- trigonal CaSc3Al8 (P3m1, trigonal): DFT-r2SCAN reflectance trough wavelength 440 nm, R at the reflectance dip 54 %